Computed values

| formula | system | theory | remark | result |
|---|---|---|---|---|
| NH2/NH-terminated β-Si3N4(0001) (6.0 NH2 nm⁻², 6.0 NH nm⁻²) | reaction N-AlMe2* + NH3 → N-AlMe(NH2)* + CH4 (co-reactant's ligand exchange; following N-H* + AlMe3 → N-AlMe2* + CH4; the grafted Al is bonded to one N and two NH2 of the surface), cell cross-section 1.50 nm² parallel to the surface | transition-state theory on HSE06-D3(BJ)//r2SCAN+rVV10 | r2SCAN+rVV10 missed its lab check on barriers | log10 of the rate of crossing the barrier in s⁻¹ (from the gas at 1 Torr, per free site, 100 °C) -14.8; log10 of the rate of crossing the barrier in s⁻¹ (from the gas at 1 Torr, per free site, 200 °C) -11.2; log10 of the rate of crossing the barrier in s⁻¹ (from the gas at 1 Torr, per free site, 300 °C) -8.9; log10 of the rate of crossing the barrier in s⁻¹ (from the gas at 1 Torr, per free site, 400 °C) -7.2; log10 of the rate constant of crossing the barrier in s⁻¹ (from the adsorbed state, 100 °C) -9.5; log10 of the rate constant of crossing the barrier in s⁻¹ (from the adsorbed state, 200 °C) -4.9 |
| Si(111), with one H on each top Si atom | etch step (*Si)3SiH + NH3(g) → (*Si)2SiH(NH2) + *SiH (NH3 breaking the Si-Si back bond), 1.15 nm² cell | transition-state theory on r2SCAN+rVV10 | this method missed its lab check on barriers | log10 of the rate of crossing the barrier in s⁻¹ (from the gas at 1 Torr, per free site, 25 °C) -24.7; log10 of the rate of crossing the barrier in s⁻¹ (from the gas at 1 Torr, per free site, 250 °C) -13.1; log10 of the rate of crossing the barrier in s⁻¹ (from the gas at 1 Torr, per free site, 600 °C) -6.7; log10 of the rate constant of crossing the barrier in s⁻¹ (from the adsorbed state, 25 °C) -17.7 |
| a-SiO2 with 4.1 OH/nm² | reaction O-H* + SiMe3Cl → O-SiMe2Cl* + CH4 (first ligand exchange), cell cross-section 1.45 nm² parallel to the surface | transition-state theory on ωB97M-V//r2SCAN+rVV10 | r2SCAN+rVV10 missed its lab check on barriers; one patch of a glass that a learned potential made | log10 of the rate of crossing the barrier in s⁻¹ (from the gas at 1 Torr, per free site, 100 °C) -16.9; log10 of the rate of crossing the barrier in s⁻¹ (from the gas at 1 Torr, per free site, 200 °C) -13.2; log10 of the rate of crossing the barrier in s⁻¹ (from the gas at 1 Torr, per free site, 300 °C) -10.9; log10 of the rate of crossing the barrier in s⁻¹ (from the gas at 1 Torr, per free site, 400 °C) -9.2; log10 of the rate constant of crossing the barrier in s⁻¹ (from the adsorbed state, 100 °C) -16.5; log10 of the rate constant of crossing the barrier in s⁻¹ (from the adsorbed state, 200 °C) -10.6 |
| otherwise H-covered Ge(001)-2×1 | reaction Si3H8(g) → Si2H5* + SiH3* (dissociative adsorption) at the two atoms of one dimer (bare Ge and bare Ge), 2.56 nm² cell | transition-state theory on HSE06-D3(BJ)//r2SCAN+rVV10 with a ωB97M-V cluster correction | r2SCAN+rVV10 missed its lab check on barriers; one fragment hasn't reached its own site | log10 of the rate of crossing the barrier in s⁻¹ (from the gas at 1 Torr, per free site, 300 °C) 2.7; log10 of the rate of crossing the barrier in s⁻¹ (from the gas at 1 Torr, per free site, 400 °C) 2.3; log10 of the rate of crossing the barrier in s⁻¹ (from the gas at 1 Torr, per free site, 500 °C) 2.0; log10 of the rate constant of crossing the barrier in s⁻¹ (from the adsorbed state, 300 °C) 9.0; log10 of the rate constant of crossing the barrier in s⁻¹ (from the adsorbed state, 400 °C) 9.4; log10 of the rate constant of crossing the barrier in s⁻¹ (from the adsorbed state, 500 °C) 9.7 |